r2SCAN+rVV10 predicts that the etch step (*Ge)2(*GeH)GeH + HF(g) → (*Ge)2GeHF + *GeH2 (HF breaking the Ge-Ge dimer bond) on Ge(100)-(2×1), with one H on each dimer atom (1.28 nm² cell) (remark: this method missed its lab check on barriers) has an activation barrier (from the adsorbed state) of 1.44 eV.

HSE06-D3(BJ)//r2SCAN+rVV10 gives the reaction O-SiH2(NHtBu)* + NH3 → O-SiH(NH2)(NHtBu)* + H2 (co-reactant's ligand exchange; following O-H* + SiH2(NHtBu)2 → O-SiH2(NHtBu)* + tBuNH2; the grafted Si is bonded to one O of the surface) on α-cristobalite SiO₂(101) with a single-silanol density of 4.9 nm⁻² (simulation box cross-sectional area: 1.63 nm2) (remark: r2SCAN+rVV10 missed its lab check on barriers; a higher saddle may lie on the way) an activation barrier (from the adsorbed state) of 1.57 eV and a transition-state energy (relative to the separated reactants) of 0.88 eV.

ωB97M-V//r2SCAN+rVV10 predicts that the reaction SiH3CH3(g) + H* → SiH2CH3* + H2(g) (exchange with a surface group; the two bonds swap partners) at a surface Si atom on H-covered Si(111) (1.15 nm² cell) (remark: not checked against measurements) has an activation barrier (from the adsorbed state) of 2.72 eV, a transition-state energy (relative to the separated reactants) of 2.50 eV, a reverse barrier (from the adsorbed products) of 2.71 eV and an overall barrier (largest rise from any state to a later one, desorption included) of 2.72 eV.

RPBE//r2SCAN+rVV10 gives the etch step (*N)2(*NH)SiH + HF(g) + NH3(g) → (*N)(*NH)SiHF + *NH + NH3(g) (HF breaking the Si-N back bond (to *N), with NH3 as the proton's relay) on β-Si3N4(0001) with 6.0 Si-H and 6.0 NH per nm² (1.50 nm² cell) (remark: r2SCAN+rVV10 missed its lab check on barriers) an activation barrier (from the adsorbed state) of 1.25 eV, a transition-state energy (relative to the separated reactants) of 0.68 eV and a reverse barrier (from the adsorbed products) of 0.16 eV.

HSE06-D3(BJ)//r2SCAN+rVV10 gives the etch step (*Si)2(*SiCl)GeCl + HCl(g) → (*Si)(*SiCl)GeCl2 + *SiH (HCl breaking the Ge-Si back bond) on Si0.5Ge0.5(100)-(2×1), with one Cl on each dimer atom (at the Ge that starts bonded to Cl at 2.16, Si at 2.40, Si at 2.41 and Si at 2.46 Å, whose 2.41 Å bond breaks, 1.22 nm² cell) (remark: r2SCAN+rVV10 missed its lab check on barriers; a lower path may exist; one random arrangement of the alloy) an activation barrier (from the adsorbed state) of 2.04 eV, a transition-state energy (relative to the separated reactants) of 1.87 eV, a reverse barrier of 1.50 eV and an overall barrier (largest rise from any state to a later one) of 2.04 eV.